DFT results

MgO2 in Pa-3, #205, -2% isotropic strain within the (001) plane
functional: r2SCAN
volume per atom: 9.1 A^3/atom

Hg4TeSe3 in Pm
functional: PET-OMat-S+D3(BJ) (machine-learned potential)
K0: 22 GPa

KCu4P3 in R-3m, #166
functional: PBEsol
formation energy: -0.14 eV atom⁻¹

Sr2AsCl in R-3m, #166
functional: r2SCAN
formation energy: -1.97 eV atom⁻¹

KSr2O6I in R-3, #148
functional: r2SCAN
volume per atom: 15.4 A^3/atom

Ta4ZnAlN2 in P-6m2
functional: r2SCAN+D3(BJ)-ATM+SOC
N(E) within ~0.2 eV of EF: 0.371 states/eV per atom

ordered Zn0.75Cd0.25O2 in R-3, #148
functional: r2SCAN
formation energy: -0.81 eV atom⁻¹

MgLu2SiO6 in I4/m, #87
functional: r2SCAN
static dielectric constant κ: 34.9